Calculated properties

orthorhombic SnHfS₄ [Imma], neutral hydrogen interstitial (Hᵢ), 24-atom cell, μi = μi(pure element) by PET-OMat-S+D3(BJ) (machine-learned potential) -> ΔEf 0.0 eV
monoclinic GaCuI₄ [C2/m], 2D form, 2 monolayers by PBEsol+D3 -> work function Φ 5.0 eV
MoN, (112̄0) slab, ~9 Å thick, outermost Mo replaced by Ti by DFT-PBE -> density of electronic states g(E) within roughly 0.2 eV on either side of the Fermi level 0.452 states/eV per atom, spin polarisation near the Fermi level 18.04 %, largest local magnetic moment (spin contribution) 0.256 Bohr magnetons
monoclinic GeSiO₄ [P2₁], (001) face, film 14.1 angstroms in thickness by HSE06@PBE -> calculated band-gap energy 4.8 eV
monoclinic GaInPAs [Pm], arsenic-site antimony (Sb_{As}) (site 2 of 3), sublattice concentration 1/6 by DFT-PBE -> ΔE_sub 0.5 eV
orthorhombic MoWSi₄ [Imma], silicon-site germanium (Ge_{Si}) (next to 3 Mo, 5 Si and 2 W), sublattice concentration 1/24 by PET-OMat-S (machine-learned potential) -> ΔE_sub 0.7 eV
GaAl₃Te₂Se₂, 2D form by DFT-PBEsol (remark: doubtful) -> electron affinity (EA) 3.7 eV
tetragonal FeNi [P4/nmm], (100) face, film 6.2 angstroms in thickness by DFT-PBE -> density of electronic states g(E) within roughly 0.2 eV on either side of the Fermi level 1.109 states/eV per atom, spin polarisation near the Fermi level -70.26 %, largest local magnetic moment (spin contribution) 2.886 Bohr magnetons
trigonal Li₂FCl [P3m1], (112̄0) face, film 10.7 angstroms in thickness by RPBE (remark: doubtful: it includes the strain energy of another functional's geometry) -> specific surface energy -0.1 J/m2
Ga2NAs [P3m1], (11-20) surface, 5.4 Å film by PBEsol+D3(BJ) -> calculated lowest direct bandgap 0.992 eV
triclinic SnZrMg₄Si₂N₈ [P1], neutral tin-on-silicon antisite defect (Sn_{Si}) (site 2 of 2), 32-atom cell, μi = μi(pure element) by WC (remark: doubtful: it includes the strain energy of another functional's geometry) -> ΔEf 3.8 eV
trigonal Co₂Mn [P3̄m1] by DFT-PBEsol -> volume 10 Å3/atom
cubic AlN [F4̄3m], (110) face, film 4.6 angstroms in thickness by DFT-r2SCAN -> electron affinity (EA) 3.3 eV; vs experiment: AlN (phase not stated): electron affinity = 1.9 eV (clean surface, approximate)
monoclinic WAs₂ [C2/m], (110) face, film 12.4 angstroms in thickness by DFT-r2SCAN -> density of electronic states g(E) within roughly 0.2 eV on either side of the Fermi level 0.522 states/eV per atom
diamond-cubic Ge [Fd-3m] by DFT-PBE -> cell length a 5.767 Å, density 5.031 g cm⁻³, avg. NN distance rNN 2.497 Å, mean Ge–neighbor distance (4 nearest neighbors) 2.497 Å; vs experiment: a = 5.66 Å (diamond, 300 K), density = 5.32 g/cm³ (diamond, 298 K)
tetragonal AlHf [P4/mmm] by DFT-PBE -> density of electronic states g(E) within roughly 0.4 eV on either side of the Fermi level 0.725 states/eV per atom
InGaS2 [P63mc], Zn substituting for In, 1 in 8 by DFT (LDA) (remark: doubtful) -> total magnetization of the cell 0.005 Bohr magnetons, largest local magnetic moment (spin contribution) 0.001 Bohr magnetons
Th2SiGeO8 [I-4m2], neutral Si vacancy, 48-atom cell by DFT-PBEsol -> total magnetization of the cell 4 Bohr magnetons, largest local magnetic moment (spin contribution) 0.779 Bohr magnetons
tetragonal rutile VO₂, (001) face, film 5.7 angstroms in thickness by DFT-PBE -> specific surface energy 1.0 J/m2
Ga3AlAs4 [P3m1], Sn substituting for Al, 1 in 4 by DFT-PBE -> calculated largest Eg near the Fermi energy 0.211 eV, calculated gap between the highest occupied and lowest unoccupied levels 0.000 eV; vs experiment: Ga0.75Al0.25As (alloy, F-43m): band gap = 1.81 eV (film, 300 K, direct, reflectivity)
monoclinic VWS₄ [C2/m], 2D form, 4 monolayers by PBE+D3(BJ) -> cleavage energy Ecl 0.6 J/m2
monoclinic Zn₂HgBeTe₄ [Pm] by HSE06@PBE -> calculated largest Eg near the Fermi energy 1.683 eV, calculated gap between the highest occupied and lowest unoccupied levels 1.683 eV
zinc-blende CdSe [F4̄3m], (110) face, film 11.0 angstroms in thickness by HSE06@PBE -> calculated lowest direct bandgap 1.911 eV; vs experiment: bulk CdSe (sphalerite, F-43m): band gap = 1.7 eV (300 K, direct)
monoclinic ZnAg₂SiS₄ [Pc] by DFT-r2SCAN -> average S nearest-neighbor distance 2.135 Å
rhombohedral ZnMgSiGeO₆ [R3] by DFT-PBE -> electron effective mass m* 0.32 m₀
rhombohedral NbTi₃CN₃ [R3m] by DFT-PBE -> cell length a 3.048 Å, length of lattice vector c 29.97 Å
CsRbO [I-4m2], neutral O vacancy, under -0.5% of biaxial strain in the (001) plane, 24-atom cell by HSE06@PBE -> calculated largest Eg near the Fermi energy 2.054 eV, calculated gap between the highest occupied and lowest unoccupied levels 0.565 eV
rhombohedral SbAs [R3m], (112̄0) face, film 6.1 angstroms in thickness by r2SCAN+D4 -> ionisation energy 5.1 eV
rhombohedral NaTlF₂ [R3̄m] by DFT (LDA) -> volume 15 Å3/atom
Ba2SrTi3O9 [Cmmm] by DFT-PBEsol -> electron effective mass m* 0.56 m₀
cubic Ni₃Si [Pm3̄m], nickel-site silver (Ag_{Ni}), sublattice concentration 1/24 by DFT-PBEsol -> density of electronic states g(E) within roughly 0.4 eV on either side of the Fermi level 0.481 states/eV per atom
monoclinic Pt₂GeSi [P2₁/m], (010) face, film 7.3 angstroms in thickness by DFT-PBEsol -> density of electronic states g(E) within roughly 0.2 eV on either side of the Fermi level 0.403 states/eV per atom